Computed values

Compound, Symmetry, Functional, min. optical phonon freq. at Γ (imag. as negative) [cm⁻¹]
Sc₂Au₃In, "P-3m1, No. 164", PET-OMat-S (machine-learned potential), 34.73
Hg₂Zn₂SeTe₃, "P3m1, No. 156", Stillinger-Weber (force field), 31.49
Ca₂AuGa, "P4/mmm, No. 123", r²SCAN, 74.52
Hf₃S₅Te, "P31m, No. 157", PET-OMat-S+D3(BJ) (machine-learned potential), 56.17
CrMn₂Si, "P4/mmm, No. 123", GGA-PBEsol, 164.2
Sc₂SnN, "R-3m, No. 166", SevenNet-l3i5 (machine-learned potential), 99.18
Co5PdNi6, Cmmm, GGA-PBEsol, 140.4
Au₂Zn₂In, "P4/mbm, No. 127", PET-OMat-S (machine-learned potential), -47.87
MgSc3In2, P-3m1, GGA-PBEsol, 59.04
InGa₄PAs₄, "R3m, No. 160", GGA-PBEsol, 36.95
ZrNi₂Si₂, "P4/nmm, No. 129", GGA-PBEsol, 116.5
TaNb₂WC₄, "R3m, No. 160", PET-OMat-S (machine-learned potential), 43.69
NbVMo3, Cmcm, GGA-PBEsol, 111.7
CdZn2Te3, Imm2, GGA-PBEsol, 41.50
YPdNiIn, F-43m, MACE-MPA-0 (machine-learned potential), 69.21
TiV₃, "P4/nmm, No. 129", SevenNet-l3i5 (machine-learned potential), 48.89
Rb₂TeO₂F₄, "C2/m, No. 12", SevenNet-l3i5 (machine-learned potential), 41.85
La₆CN₂, "P-1, No. 2", GGA-PBEsol, 63.18
InGaSTe, "P-3m1, No. 164", MACE-MPA-0+D3(BJ) (machine-learned potential), 13.96
SrMnF₆, "R-3m, No. 166", PBEsol+U, -28.66
Rb₂Se₅, "C2/m, No. 12", PET-OMat-S+D3(BJ) (machine-learned potential), 49.00
LaPd₂GeSb, "P4/nmm, No. 129", PET-OMat-S (machine-learned potential), 42.18
Ba₃Ga₄Si₂, "C2/m, No. 12", PET-OMat-S (machine-learned potential), 31.85
Nb2BAs, P63/mmc, GGA-PBEsol, 127.0
Hf2MoPd, P4/mmm, PET-OMat-S (machine-learned potential), 76.99
Cs₂PbCl₂Br₂, "I4/mmm, No. 139", PET-OMat-S (machine-learned potential), 23.65
FePt5Zn4, P4/mmm, MACE-MPA-0 (machine-learned potential), 39.37
TiCo₈, "I4/mmm, No. 139", MEAM (force field), 138.9
Sc3RuPd2, P4/mmm, GGA-PBEsol, 82.18
K2HfH6, P-62m, GGA-PBEsol, 85.21
La₅As₄Bi, "I4/mmm, No. 139", PET-OMat-S (machine-learned potential), 34.65
ZrWCoSi₂, "I-4m2, No. 119", GGA-PBEsol, 101.3